Calculated properties

Q: What does SOGGA give for a (100)-oriented surface of tetragonal Bi2CoLa4 (I4/mmm, #139) (12.4 Å thick)?
A: The E_vac − E_F is 2.88 eV.